DFT results

PBEsol ΔSCF on r2SCAN geometries run on alpha-GaN, As_N–Be_Ga center, charge -1, atom: As with 1 Be at 2.12 Å and 3 Ga at 2.26 Å, part of the defect (remark: such values missed their lab check) finished: As 3d XPS chemical shift vs. As on the Ga site (q = +2) = -5.47 eV
PBEsol ΔSCF on HSE06 geometries run on fully strained Al0.25Ga0.75As on (001) GaAs, As atom (bonded to 1 Al at 2.43 Å and 3 Ga at 2.45 to 2.48 Å; 4.1 Å from the defect's centre; 4.9 Å into the Al0.25Ga0.75As from the interface) at Ga on As's site (charge -1; spin moment 1 μB; 4.9 Å into the Al0.25Ga0.75As from the interface) in a stack (remark: atoms' shifts narrowly missed their lab check; one small model of the interface; the alloy is an ordered stand-in; the mean of any spin-split line; not converged with the cell's size; includes this model's interface dipole) finished: shift in the arsenic 3d core-electron binding energy from its mean inside the pristine GaAs = -0.35 eV
PBEsol ΔSCF on HSE06 geometries run on Al2O3 on As-terminated GaAs(001), As atom (bonded to 1 Al at 2.33 Å and 2 Ga at 2.38 to 2.41 Å; 3.8 Å from the defect's centre; 1.1 Å into the GaAs from the interface) at an As dangling bond (backed by two Ga) (charge -1; 0.5 Å into the GaAs from the interface) in a stack (remark: atoms' shifts narrowly missed their lab check; one small model of the interface) finished: As 3d binding energy shift with respect to the same atom without the defect = -0.25 eV, initial-state component of the As 3d CLS vs. the same atom in the defect-free cell = -0.26 eV, As 3d ΔBE, final-state part (with defect minus without, same atom) = 0.01 eV
HSE06 ΔSCF on r2SCAN geometries run on zinc-blende AlAs [F-43m], Te on As's site next to a vacancy of As, charge 0, atom: As with 4 Al at 2.44 to 2.46 Å, 4.1 Å from the defect (remark: such values missed their lab check; one k-point can split like atoms by about 0.3 eV) finished: As 3d core-level shift relative to the perfect crystal = -0.20 eV
HSE06 ΔSCF run on Al2O3 on As-terminated In0.5Ga0.5As(001), As atom (bonded to 1 Ga at 2.45 Å, 1 Al at 2.58 Å and 1 In at 2.67 Å; 1.7 Å from the defect's centre; 0.8 Å into the In0.5Ga0.5As from the interface) at an As dangling bond (backed by one Al, one Ga and one In) with added F (charge -2; 0.1 Å into the In0.5Ga0.5As from the interface) in a stack (remark: atoms' shifts narrowly missed their lab check; one small model of the interface; the alloy is an ordered stand-in; the passivant doesn't stay bonded at the defect; the defect has rebonded away from its first site) finished: shift in the arsenic 3d core-electron binding energy from its mean inside the pristine In0.5Ga0.5As = -0.84 eV
HSE06 ΔSCF on r2SCAN geometries run on diamond (C), As_C–Be_C center, charge -1, atom: As with 3 C at 1.79 Å and 1 Be at 1.81 Å, part of the defect (remark: such values missed their lab check; one k-point can split like atoms by about 0.3 eV) finished: As 3d XPS chemical shift vs. As on the C site (q = +1) = -3.62 eV
HSE06 ΔSCF on r2SCAN geometries run on zinc-blende GaAs [F-43m], As on Ga's site next to Mg on Ga's site, charge -1, atom: As with 3 Ga at 2.41 to 2.42 Å and 1 Mg at 2.53 Å, 2.5 Å from the defect (remark: such values missed their lab check; one k-point can split like atoms by about 0.3 eV) finished: As 3d core-level shift relative to the perfect crystal = -0.64 eV
HSE06 ΔSCF on r2SCAN geometries run on CuAu-I ordered In0.5Ga0.5As [P-4m2], Zn_Ga–V_As center, In and Ga in alternate (001) planes (the real alloy is mostly random), charge +2, atom: As with 1 Zn at 2.40 Å, 1 Ga at 2.45 Å and 2 In at 2.61 to 2.64 Å, 2.4 Å from the defect (remark: such values missed their lab check; one k-point can split like atoms by about 0.3 eV) finished: As 3d core-level shift relative to the perfect crystal = 0.20 eV